DFT results

[transition-state theory on HSE06-D3(BJ)//r2SCAN+rVV10] clean (001) surface of silicon with 2×1 periodicity, reaction Si4H10(g) → Si2H5* + Si2H5* (dissociative adsorption; the two halves go to the two atoms of one dimer) at whichever two nearby dimer atoms give the lowest path (bare Si and bare Si), surface supercell of 2.36 nm² (remark: r2SCAN+rVV10 missed its lab check on barriers): log10 of the reaction rate per free site in s⁻¹ from the gas at 1 Torr and 600 °C = 3.8, log10 of the reaction rate per free site in s⁻¹ from the gas at 1 Torr and 800 °C = 3.0, log10 of the reaction rate per free site in s⁻¹ from the gas at 1 Torr and 1000 °C = 2.4, log10 of the rate constant in s⁻¹ from the adsorbed state at 400 °C = 9.4, log10 of the rate constant in s⁻¹ from the adsorbed state at 600 °C = 10.0, log10 of the rate constant in s⁻¹ from the adsorbed state at 800 °C = 10.4
[transition-state theory on ωB97M-V//r2SCAN+rVV10] a-SiO2 with 4.1 F/nm², ligand transfer F* + Ga(CH3)3 → CH3* + GaF(CH3)2, which hands CH3 to a top Si atom (originally bonded to 3 O and 1 F), cell area 1.45 nm² (remark: r2SCAN+rVV10 missed its lab check on barriers; one patch of a glass that a learned potential made; the surface is metastable, as it has a lower form): log10 of the reaction rate per free site (s⁻¹) from the gas at 1 Torr and 150 °C = -11.2, log10 of the reaction rate per free site (s⁻¹) from the gas at 1 Torr and 250 °C = -9.3, log10 of the reaction rate per free site (s⁻¹) from the gas at 1 Torr and 350 °C = -7.9, log10 of the rate constant (s⁻¹) from the adsorbed state at 150 °C = -6.4, log10 of the rate constant (s⁻¹) from the adsorbed state at 250 °C = -3.2, log10 of the rate constant (s⁻¹) from the adsorbed state at 350 °C = -1.0